Computed values

Crystal  Space group  Method  Result
triclinic C6H4FeN3O4S  P-1  r²SCAN+rVV10  C–H nearest-neighbor distance 1.08 angstrom; O–N nearest-neighbor distance 1.16 angstrom; NN C–C separation 1.39 angstrom; Fe–N nearest-neighbor distance 1.65 angstrom; C–S nearest-neighbor distance 1.78 angstrom
triclinic LaCuFeO4(O2)  P1  r²SCAN+U  NN O–O separation 1.31 angstrom; Cu–O nearest-neighbor distance 1.82 angstrom; Fe–O nearest-neighbor distance 1.87 angstrom; La–O nearest-neighbor distance 2.27 angstrom
tetragonal ScPd6Sb  P4/mmm  DFT (r2SCAN)  NN Pd–Pd separation 2.78 angstrom; Pd–Sb nearest-neighbor distance 2.81 angstrom; Sc–Pd nearest-neighbor distance 2.81 angstrom
monoclinic Na2CaNpO4  P2/m  DFT (r2SCAN)  Np–O nearest-neighbor distance 2.18 angstrom; Ca–O nearest-neighbor distance 2.36 angstrom; Na–O nearest-neighbor distance 2.43 angstrom
K2PbRh2O6  C2/m  DFT (r2SCAN)  Rh–O nearest-neighbor distance 2.06 angstrom; Pb–O nearest-neighbor distance 2.23 angstrom; K–O nearest-neighbor distance 2.62 angstrom
monoclinic Rh2IrSe6  C2/m  DFT (r2SCAN)  Rh–Se nearest-neighbor distance 2.45 angstrom; Ir–Se nearest-neighbor distance 2.49 angstrom
monoclinic Cs2NpO2S2  C2/m  r²SCAN+rVV10  Np–O nearest-neighbor distance 1.81 angstrom; Np–S nearest-neighbor distance 2.71 angstrom; Cs–O nearest-neighbor distance 3.02 angstrom
rhombohedral Y3In3HfSe8  R-3m  r²SCAN+rVV10  Hf–Se nearest-neighbor distance 2.70 angstrom; Y–Se nearest-neighbor distance 2.84 angstrom; In–Se nearest-neighbor distance 3.21 angstrom